formula, system, method, remark, "Et − Ev (-1/-2), Si0.75Ge0.25 [eV]"
Ge vacancy near the SiO2/Si0.75Ge0.25(001) interface (Si0.75Ge0.25 strained to Si), "depth in Si0.75Ge0.25 = 6.3 Å relative to interface 1, first-shell neighbours 1×Ge, 3×Si", r2SCAN meta-GGA, one site in one model; a nearby site is lower; a lower state of another sort isn't counted; not converged with the cell's size; the same calculation in HSE06 missed its lab check, 0.54